We ran DFT-HSE06 on Pt on B's site in h-BN [P63/mmc] (with the pure elements as reservoirs) (remark: a hybrid suits this metal reservoir poorly; not checked against measurements) and found that its ΔEf(q = -3) with the Fermi energy at the VBM is 21.64 eV.

We ran r²SCAN with HSE06 band edges on P replacing O in baddeleyite (zirconium(IV) oxide) (4e site, 3×Zr + 1×O coordination, d_avg = 2.21 Å, optimal growth limit for incorporation, with μ_P − μ_P(elemental) = -0.14 eV and μ_O − μ_O(elemental) = -4.13 eV) (remark: not checked against measurements) and found that its ΔEf(q = +3) with the Fermi energy at the VBM is -5.24 eV, its ΔEf(q = +2) with the Fermi energy at the VBM is -2.07 eV, its ΔEf(q = +1) with the Fermi energy at the VBM is 0.54 eV, its ΔEf(q = 0) with the Fermi energy at the VBM is 4.12 eV, its ΔEf(q = -1) with the Fermi energy at the VBM is 7.29 eV and its defect formation energy at mid-gap is 2.57 eV.

We ran r²SCAN with HSE06 band edges on Sn replacing Si in zinc-blende GeSi (best-case growth conditions for incorporation, μ_Sn = 0 eV and μ_Si = 0 eV with the elemental standard states as zero) (remark: not checked against measurements) and found that its ΔEf(q = 0) with the Fermi energy at the VBM is 0.39 eV and its defect formation energy at mid-gap is 0.39 eV.

We ran r²SCAN+rVV10 with HSE06 band edges on O replacing Te in α-germanium(II) telluride (best-case growth conditions for incorporation, μ_O = -2.85 eV and μ_Te = -0.08 eV with the elemental standard states as zero) (remark: not checked against measurements) and found that its ΔEf(q = 0) with the Fermi energy at the VBM is 1.75 eV, its ΔEf(q = -1) with the Fermi energy at the VBM is 2.50 eV and its defect formation energy at mid-gap is 1.75 eV.

We ran r²SCAN with HSE06 band edges on Mo replacing Mg in magnesium aluminium oxide spinel (best-case growth conditions for incorporation, μ_Mo = 0 eV and μ_Mg = -3.05 eV with the elemental standard states as zero) (remark: not checked against measurements) and found that its ΔEf(q = +2) with the Fermi energy at the VBM is -4.86 eV, its ΔEf(q = +1) with the Fermi energy at the VBM is -0.68 eV, its ΔEf(q = 0) with the Fermi energy at the VBM is 4.34 eV, its ΔEf(q = -1) with the Fermi energy at the VBM is 10.54 eV, its ΔEf(q = -2) with the Fermi energy at the VBM is 17.60 eV and its ΔEf(q = -3) with the Fermi energy at the VBM is 25.61 eV.

When interstitial C in Al7GaN8 [#8] (ordered alloy, at the chemical-potential limit that minimizes the defect formation energy, μ_C = 0 eV referenced to the element) is calculated with r²SCAN with HSE06 band edges (remark: a lower state may be missing; an unsure finite-size correction; not checked against measurements), the ΔEf(q = +4) with the Fermi energy at the VBM is 0.29 eV and the ΔEf(q = +3) with the Fermi energy at the VBM is 1.44 eV.

When Mg replacing Ta in ferroelectric lithium metatantalate [#161] (best-case growth conditions for incorporation, μ_Mg = -4.89 eV and μ_Ta = -8.51 eV with the elemental standard states as zero) is calculated with r²SCAN with HSE06 band edges (remark: not checked against measurements), the ΔEf(q = +3) with the Fermi energy at the VBM is 1.75 eV, the ΔEf(q = +2) with the Fermi energy at the VBM is 2.75 eV, the ΔEf(q = +1) with the Fermi energy at the VBM is 3.61 eV, the ΔEf(q = 0) with the Fermi energy at the VBM is 4.81 eV, the ΔEf(q = -3) with the Fermi energy at the VBM is 9.44 eV and the defect formation energy at mid-gap is 1.28 eV.

When Sc replacing W in 2H-tungsten(IV) selenide (best-case growth conditions for incorporation, μ_Sc = -4.95 eV and μ_W = -1.83 eV with the elemental standard states as zero) is calculated with r²SCAN+rVV10 with HSE06 band edges (remark: not checked against measurements), the ΔEf(q = 0) with the Fermi energy at the VBM is 2.39 eV, the ΔEf(q = -1) with the Fermi energy at the VBM is 2.84 eV, the ΔEf(q = -2) with the Fermi energy at the VBM is 3.69 eV, the ΔEf(q = -3) with the Fermi energy at the VBM is 5.10 eV and the defect formation energy at mid-gap is 2.09 eV.